First-principles data

The reaction CH3* + H* → CH4(g) (recombinative desorption) at two top atoms that face each other across a trough (Ga-CH3 and Sb-H) on otherwise clean GaSb(110) surface (1.58 nm² cell) was studied in rev-vdW-DF2//r²SCAN+rVV10 (remark: r2SCAN+rVV10 missed its lab check on barriers), where its activation barrier equals 1.00 eV and its reverse barrier (from the adsorbed products) equals 1.95 eV.
The reaction O-H* + TiCp2Cl2 → O-Ti(C5H5)2Cl* + HCl (first ligand exchange) on hydroxylated anatase TiO₂(001) with 4.7 terminal OH/nm² (1.28 nm² cell) was studied in RPBE//r²SCAN+rVV10 (remark: r2SCAN+rVV10 missed its lab check on barriers; a lower path may exist), where its activation barrier (largest rise from a minimum to a saddle) equals 1.43 eV, its transition-state energy (relative to the separated reactants) equals 1.37 eV and its reverse barrier (from an intermediate) equals 0.62 eV.
Within rev-vdW-DF2//r²SCAN+rVV10, the reaction CH3* + H* → CH4(g) (recombinative desorption) at two bonded surface atoms (In-CH3 and P-H) on otherwise clean InP(110) surface (1.47 nm² cell) (remark: r2SCAN+rVV10 missed its lab check on barriers; a higher saddle may lie on the way) is found to have an activation barrier of 1.71 eV and a reverse barrier (from the adsorbed products) of 2.04 eV.
Within r²SCAN+rVV10, the etch step (*C)2CF2 + H(g) → (*C)CHF2 + *C• (H• breaking the C-C back bond; once the site has reacted with 1 F2) on diamond(100)-(2×1), with one F on each dimer atom (1.01 nm² cell) (remark: this method missed its lab check on barriers; semilocal DFT tends to lower or remove radicals' barriers) is found to have an activation barrier (from the adsorbed state) of 1.45 eV, a transition-state energy (relative to the separated reactants) of 1.40 eV, a reverse barrier of 3.67 eV and an overall barrier (largest rise from any state to a later one) of 1.45 eV.